MgSe (space group P21/m) (at 1.5 GPa) was studied in DFT-HSE06, where its theoretical E$_{g}$ (direct) equals 2.709 eV. Measurements on MgSe (zinc blende, F-43m) at ambient pressure find a band gap of 4.05 eV (300 K).